Calculated properties

Task: estimate the HSE06 at r²SCAN's lattice result for a B vacancy complexed with a H interstitial defect in cubic BAs (space group F-43m) (charge 0, C3v symmetry, local vibrational mode: the highest of 2, mainly a stretch of As-H).
Answer: harmonic vibrational frequency (64-site supercell, single k-point) 2137 cm^-1